Computed values

compound	symmetry	system	functional	remark	result
cation-ordered rock-salt Li₃NbO₄	-	Mn_Li, on 1 of 12 sublattice sites	HSE06	-	computed gap between filled and empty levels 1.523 eV; net spin moment of the cell 4 μB; largest spin moment on one atom 4.386 μB
Zr₂FePtSb₂	I4̄2d	Mn_Fe, on 1 of 4 sublattice sites	r²SCAN	doubtful	computed gap between filled and empty levels 0.000 eV
BaTlO₆I	P312	N_O, on 1 of 18 sublattice sites	PBEsol	-	computed gap between filled and empty levels 0.509 eV
In₆AlP₄As₃	Cm	neutral V_In (site 5 of 6), supercell size: 42 atoms	SCAN0	-	computed gap between filled and empty levels 0.000 eV
Sn₂Ge₅Si	Pmm2	-	PBEsol	-	computed gap between filled and empty levels 0.000 eV
InSiTe3	P-31m	Rh substituting for Te, 1 in 18	r2SCAN+D3(BJ)	-	computed gap between filled and empty levels 0.129 eV
Ge7C	Imm2	neutral Ge vacancy (site 5 of 7), 32-atom cell	PBEsol+D3	-	computed gap between filled and empty levels 0.000 eV
AgHg₂GaSe₄	I4̄2m	In_Hg, on 1 of 8 sublattice sites	PBEsol	-	computed gap between filled and empty levels 0.000 eV
RbK₅P₂	P3m1	Te_P (next to 8 K and 3 Rb), on 1 of 6 sublattice sites	PBEsol+D3(BJ)	-	computed gap between filled and empty levels 0.000 eV
W₂O₃I₄	P1̄	-	HSE06	-	computed gap between filled and empty levels 0.000 eV
Ca2AlGeAs	P-1	neutral As vacancy, 30-atom cell	optB86b-vdW	-	computed gap between filled and empty levels 0.000 eV
LaRhC₂	P4₁	-	r2SCAN+rVV10+SOC	-	computed gap between filled and empty levels 0.000 eV
BaCuO₆I	P312	S_O, 4.17% S doping	DD-r2SCANH	-	computed gap between filled and empty levels 2.035 eV; net spin moment of the cell 6 μB; largest spin moment on one atom 1.112 μB
CoGeTe	Pbca	neutral Te_Co, supercell size: 24 atoms	PBEsol	-	computed gap between filled and empty levels 0.000 eV
Mn2CoAl	F-43m	Au substituting for Co, 12.5% Au	HSE06	doubtful: the moment doesn't fit the electron count, so bands are partly filled on this k-mesh	computed gap between filled and empty levels 0.000 eV; net spin moment of the cell 66.75 μB; largest spin moment on one atom 3.859 μB
KTeOF₃	P2₁	In_Te, 25% In doping	GW (G₀W₀@r2SCAN)	-	computed gap between filled and empty levels 5.272 eV
Ag₂HgSiSe₂Te₂	C2	Cu_Hg, on 1 of 4 sublattice sites	rev-vdW-DF2	-	computed gap between filled and empty levels 0.000 eV
In₂Ga₂PSb₃	P3m1	neutral P_In (next to 4 Sb), supercell size: 32 atoms	HSE06	-	computed gap between filled and empty levels 0.000 eV
B₅N₃P₂	R3m	-	v2-sregTM	-	computed gap between filled and empty levels 0.031 eV
RuSbP	Pmn21	neutral Ru vacancy, 24-atom cell	r²SCAN	-	computed gap between filled and empty levels 0.040 eV
SnGeSe2	Cm	neutral Sn vacancy (site 2 of 4), 48-atom cell	HSE06	-	computed gap between filled and empty levels 0.000 eV
NaMnO₄	P2₁/c	neutral V_Mn, supercell size: 24 atoms	HISS	-	computed gap between filled and empty levels 1.184 eV; net spin moment of the cell 5 μB; largest spin moment on one atom 0.845 μB
Cu2InGaO4	Imm2	Ge substituting for In, 1 in 4	PBEsol	-	computed gap between filled and empty levels 0.000 eV
Cd2Hg3Zn2Te7	Cm	neutral Te vacancy (site 3 of 7), 42-atom cell	vdW-DF3-opt1	-	computed gap between filled and empty levels 0.000 eV
HfZrTiPd₄As₄	P1	neutral V_Pd (site 4 of 4), supercell size: 33 atoms	HSE06	-	computed gap between filled and empty levels 0.000 eV
Ag3PS4	Pmn21	Co substituting for P, 1 in 4	DD-RSH-CAM	-	computed gap between filled and empty levels 1.270 eV
In3Al5P8	R3m	neutral P vacancy (site 3 of 8), 48-atom cell	HSE06	-	computed gap between filled and empty levels 0.000 eV; largest spin moment on one atom 0.115 μB
NbVO5	C2/m	Ti substituting for Nb, 1 in 6	HSE06+D3(BJ)	-	computed gap between filled and empty levels 2.216 eV; net spin moment of the cell 1 μB; largest spin moment on one atom 0.710 μB
HfSn₃S₆Se₂	C2/m	As_S (next to 3 Sn), on 1 of 12 sublattice sites	N12	-	computed gap between filled and empty levels 0.000 eV
Mg2Sn2GeO8	C2/m	Ga substituting for Sn, 1 in 4	PBE0	-	computed gap between filled and empty levels 2.822 eV; net spin moment of the cell 1 μB; largest spin moment on one atom 0.782 μB
In₇P₂As₂Sb₃	P1	Sn_Sb (site 1 of 3), on 1 of 6 sublattice sites	HSE06	-	computed gap between filled and empty levels 0.000 eV
Cs₃Rb₂CuSb₂	R3̄m	neutral V_Sb, supercell size: 32 atoms	Hartree-Fock	-	computed gap between filled and empty levels 4.442 eV